At the r2SCAN level, the (001) surface plane of Al8Au4CaSi (space group P4mm) (top layer Ca, then Si) shows a work function of 2.02 eV.